Task: estimate the r2SCAN+U result for triclinic RuV2O6 (P-1, #2).
Answer: energy relative to competing phases 7 meV per atom and DOS at E_F 0.18 per eV per atom

Task: estimate the r2SCAN result for Sm2Au9Al14 (I4/mmm).
Answer: energy relative to competing phases 6 meV per atom

Q: What does r2SCAN give for triclinic Ru7Si8 (P1, #1)?
A: The energy relative to competing phases is 75 meV per atom, the cohesive energy (E_coh) is 5.99 eV per atom and the DOS at E_F is 0.53 per eV per atom.

Task: estimate the r2SCAN+rVV10 result for monoclinic Y3GeTaCl5 (P21/m, #11).
Answer: energy relative to competing phases 87 meV per atom, cohesive energy (E_coh) 5.17 eV per atom and DOS at E_F 0.14 per eV per atom

Q: What does r2SCAN give for tetragonal V4CuGa3 (P-4m2, #115)?
A: The energy relative to competing phases is 34 meV per atom and the DOS at E_F is 0.40 per eV per atom.

Q: What does r2SCAN+U give for MnCrBO4 (Pnma)?
A: The energy relative to competing phases is 85 meV per atom.

Task: estimate the r2SCAN result for monoclinic GdSc3O6 (P21/c, #14).
Answer: energy relative to competing phases 30 meV per atom

Task: estimate the r2SCAN+rVV10 result for Cs12GaGe4NbS18 (Cm).
Answer: energy relative to competing phases 22 meV per atom and cohesive energy (E_coh) 3.76 eV per atom

Q: What does r2SCAN give for triclinic Ca3LaGaSb4 (P-1, #2)?
A: The energy relative to competing phases is 21 meV per atom.

Q: What does r2SCAN give for hexagonal Ni12Ga7GeAs4 (P-6m2, #187)?
A: The energy relative to competing phases is 47 meV per atom, the cohesive energy (E_coh) is 4.11 eV per atom and the DOS at E_F is 0.45 per eV per atom.

Task: estimate the r2SCAN result for orthorhombic lithium nitridoferrate(III) (Li3FeN2) (Ibam, #72).
Answer: energy relative to competing phases 7 meV per atom

Task: estimate the r2SCAN+U result for monoclinic NiCoScF7 (P21/c, #14).
Answer: energy relative to competing phases 19 meV per atom

Q: What does r2SCAN+U give for tetragonal NiUO4 (I41md, #109)?
A: The energy relative to competing phases is 27 meV per atom.

Task: estimate the r2SCAN result for monoclinic Sr2IrSiSe6 (P21, #4).
Answer: energy relative to competing phases 56 meV per atom

Task: estimate the r2SCAN+rVV10 result for monoclinic B24C3O2 (Cm, #8).
Answer: energy relative to competing phases 7 meV per atom and cohesive energy (E_coh) 6.64 eV per atom

Task: estimate the r2SCAN result for TlRuO3 (R-3).
Answer: energy relative to competing phases -6 meV per atom